DFT-PBEsol gives BIn2N6Sc3 (Pm) an E_f of -0.89 eV per atom. DFT-HSE06 gives SeTe4Zn5 (I-4) a ρ of 5.481 g/cm^3, a mean nearest-neighbour (NN) spacing of 2.572 Å, an a of 9.579 Å, a lattice parameter c of 6.051 Å and an average nearest-neighbor distance at the 4-coordinate Se site of 2.495 Å. HISS gives the niobium aluminum nitride Nb3AlN2 (P63/mmc) ((0001) biaxial strain, ε∥ = -3%, ε⊥ = 0) a calculated band gap of 0.00 eV. DFT-r2SCAN gives CdLi2SiTe4 (I-42m) (-1.5% [001] uniaxial strain) a V/N of 30.4 Å3/atom. DFT-r2SCAN gives Cu2GeSe4Zn (Ama2) an E_f of -0.44 eV per atom. DFT-HSE06 predicts that the indium telluride In7Te (Fm-3m) (-0.75% [110] uniaxial strain) (remark: doubtful: the k-mesh, or the interpolation on it, may be too coarse) has an electronic density of states near the Fermi level (within about 0.2 eV) of 0.395 states/eV per atom, an energy relative to the unstrained structure of -0.294 meV atom⁻¹ and a uniaxial stress (+ tensile, − compressive) of 0.132 GPa. DFT-r2SCAN gives the scandium silver hafnium sulfide ScAgHfS4 (Imma) a mh* (harmonic average over directions) of 0.407 m₀. WC predicts that Nb4Mo3Ru (Pmmm) has an electronic density of states near the Fermi level (within about 0.2 eV) of 0.587 states/eV per atom. DFT-PBEsol predicts that Au5Co (Cmmm) (spins alternating (110) planes) has a ρ of 17.97 g/cm^3 and a mean nearest-neighbour (NN) spacing of 2.792 Å. HSEsol predicts that the indium gallium vanadium oxide In3GaV4O16 (C2) has a calculated direct band gap of 3.061 eV. GFN1-xTB (tight binding) gives Ge5SiC4 (Imm2) (at 6 GPa) an electronic density of states near the Fermi level (within about 0.2 eV) of 0.192 states/eV per atom. DFT-r2SCAN gives HgPb4S3Se2 (I4mm) a V/N of 26.8 Å3/atom.